Simulation summary

| crystal | symmetry | case | theory | remark | result | experiment |
|---|---|---|---|---|---|---|
| Ta2Mo2CN | #6 | - | PBEsol+DMFT | - | largest local d moment surviving at long times in the paramagnet 0.060 μ_B; largest instantaneous d-shell magnetic moment 1.764 μ_B; quasiparticle mass enhancement 1.074 | - |
| Nb2WMo9 | #71 | - | PET-OMAD-S (machine-learned potential) | - | average volume per atom 15.7 Å^3/atom | - |
| ReMo3S4Se2Te2 | P3m1 | - | rVV10 | - | density 6.637 g/cm³; avg. NN distance r_NN 2.551 Å; unit-cell parameter a 3.369 Å; lattice parameter c 25.84 Å; mean bond length between the Re site and its 6 nearest neighbours 2.429 Å | - |
| YZn2Ga2 | #139 | - | r2SCAN | - | DOS near E_F (about ±0.2 eV) 0.240 states/eV per atom | - |
| TiRu3RhAl3 | #38 | - | BLYP | - | average volume per atom 14.3 Å^3/atom | - |
| HfTiS3Se | #8 | - | rVV10 | doubtful: it relaxed to a cell whose proportions differ from the given one's by over 8% | bulk modulus 39 GPa | - |
| MgCd2Zn5Se8 | #156 | - | SCAN0 | - | computed band gap 2.92 eV | - |
| ZnHfN2 | I41/amd | - | AM05 | without LO-TO splitting | highest phonon wavenumber at q = 0 (without LO–TO splitting) 573 cm-1 | - |
| Li2BaP2 | #139 | - | WC | - | average volume per atom 19.6 Å^3/atom | - |
| Au3AsSe4 | #215 | - | r2SCAN | - | formation energy per atom 0.08 eV/atom | - |
| RbB2NbO6 | R-3 | - | N12 | - | ε_s 12.5 | - |
| Ca4SbCl5 | Immm | - | PBEsol | doubtful | ε_s 10.5 | - |
| Cs2MoO2S2 | #15 | -1.2% isotropic strain within the (001) plane | r2SCAN+D3(BJ) | - | elastic strain energy 0.998 meV/atom; avg. in-plane stress (+ = tension) -0.489 GPa | - |
| NaO | P63/mmc | - | r2SCAN | - | formation energy per atom -1.18 eV/atom | Na2O2 (P-62m): formation enthalpy -511.7 kJ/mol (298 K) |
| ScAlN2 | P3m1 | - | LDA (VWN) | - | computed lowest direct band-gap energy E_dir 2.969 eV | - |
| TiNiPd2 | P4/mmm | - | PBEsol | - | elastic constant C13 158.1 GPa; elastic constant C33 301.8 GPa; elastic constant C44 122.7 GPa; polycrystalline Poisson's ratio ν (Hill average) 0.290; aggregate compressional wave velocity V_P 5.918 km s⁻¹; transverse sound velocity v_t of the polycrystalline aggregate 3.218 km s⁻¹ | - |